Sr2Mg [P4/mmm] by DFT-r2SCAN → volume 44 Å³ per atom
YCu₁₁Ga [C2/m, No. 12] by DFT-r2SCAN → volume 13 Å³ per atom